Q: What does DFT (r2SCAN) give for an O atom (bonded to 1 Ga and 2 Zn; 3.62 Å from the defect) at an O vacancy holding one H (charge +1; as H on metal; the missing O was bonded to 2 In and 1 Ga; nearest metals Ga at 1.8 Å, In at 2.1 Å, In at 2.2 Å, Ga at 3.1 Å and Ga at 3.2 Å) in amorphous indium gallium zinc oxide with an atomic ratio of In:Ga:Zn = 1:3:2 (remark: such values missed their lab check; a learned potential made the glass)?
A: The ¹⁷O quadrupole coupling constant (C_Q) is 4.39 MHz and the quadrupolar asymmetry is 0.25.

Task: estimate the r2SCAN on r2SCAN+rVV10 geometries result for a surface Mo atom (bonded to 10 Mo, and to O and N of the adsorbate; 1.1 Å below the adsorbate-free surface's top heavy atom; Mo-Mo 2.63 to 3.20 Å, Mo-adsorbate O 2.02 Å, Mo-adsorbate N 2.14 Å) beside intact adsorbed NO on p(2×1)-O/Mo(110) (0.5 ML, threefold hollow) (coverage 0.89 per nm²) (remark: a bond of the surface opens).
Answer: ground-state QTAIM charge of Mo 0.49 e and Bader charge of Mo with the core hole (hole charge included) 0.04 e

Q: What does hybrid DFT (HSE06) give for O_i defect in amorphous In-Zn oxide, cation ratio In:Zn = 5:1 (at a site where it rests at charge 0 as a peroxide ion, with O bonded to Zn at 1.95 Å, In at 2.36 Å, and O bonded to Zn at 2.12 Å, In at 2.15 Å) (remark: a learned potential made the glass; not checked against measurements, and a related check on crystals missed; one site in one model)?
A: The (2−/0) charge transition level above the VBM is 1.61 eV.

Task: estimate the CCSD(T)//ωB97X-D3(BJ) result for the gas-phase dissociative electron attachment e⁻ + EtCp → C5H4 (SMILES [C]1C=CC=C1) + C2H5⁻ (parent molecule: ethylcyclopentadienyl radical) (remark: not checked against measurements).
Answer: thermochemical reaction threshold ΔE(0 K) 4.64 eV

Task: estimate the LAK on r2SCAN geometries result for the O atom (of those within 4 Å) whose 1s level changes most at an O vacancy holding two H (charge 0) in amorphous In2O3 (remark: such values missed their lab check; a learned potential made the glass; some sites aren't minima in HSE06; some sites include a lasting rearrangement of the glass).
Answer: ¹⁷O NMR quadrupolar coupling magnitude abs(C_Q), averaged over 4 sites 3.48 MHz, ¹⁷O NMR quadrupolar coupling magnitude abs(C_Q), lowest of 4 sites 2.49 MHz, highest absolute value of C_Q(¹⁷O) across 4 sites 5.12 MHz and ¹⁷O C_Q magnitude std. dev. (1σ, 4 sites) 1.15 MHz

Q: What does DFT (PBEsol) give for NaSi6 (Cmcm) (r2SCAN structure, axes a < b < c)?
A: The product of bulk resistivity and electron mean free path for current along a, with constant mean free path is 13.2 ×10⁻¹⁶ Ω m², the product of bulk resistivity and electron mean free path for current along b, with constant mean free path is 58.3 ×10⁻¹⁶ Ω m², the resistivity–mean free path product for transport along c, constant-λ approximation is 27.3 ×10⁻¹⁶ Ω m² and the ρλ product (constant mean free path, from the direction-averaged conductivity) is 23.1 ×10⁻¹⁶ Ω m².

Task: estimate the DFT (r2SCAN) result for an O atom (bonded to 2 In and 2 Zn; 2.86 Å from the defect) at an O vacancy holding two H (charge +2; as one H on metal and a hydroxyl; the missing O was bonded to 1 In, 1 Ga and 2 Zn; nearest metals In at 1.8 Å, Zn at 2.0 Å, Zn at 2.2 Å, Ga at 2.4 Å and Zn at 3.6 Å) in amorphous indium gallium zinc oxide with an atomic ratio of In:Ga:Zn = 2:1:1 (remark: such values missed their lab check; a learned potential made the glass).
Answer: ¹⁷O quadrupole coupling constant (C_Q) 2.53 MHz and quadrupolar asymmetry 0.77

Task: estimate the DFT (r2SCAN) result for substitutional Co on the Ru site at the maximum of the generalized stacking fault energy (GSFE) curve for 1/3[1-100] slip on the (0001) plane in hexagonal Ru (P6_3/mmc, #194).
Answer: Bader charge of Co at the site nearest the fault plane 0.24 e, nearest-neighbour distance of Co at the site closest to the fault plane 2.607 Å, cobalt Bader net charge away from the fault (bulk-like site) 0.20 e, distance between Co and its closest neighboring atom, far from the fault 2.621 Å and relaxation volume Ω_rel in the bulk-like region distant from the fault -2.3 Å³